compound; space group; case; functional; average nearest-neighbor distance ⟨dNN⟩ [Å]; film thickness (nucleus to nucleus) [Å]; shortest interatomic distance [Å]
rhombohedral ordered SnSe₀.₅Te₀.₅; R3̄m, No. 166; (112̄0) facet, 6.5 Å slab; PBEsol; 2.926; 4.308; 2.868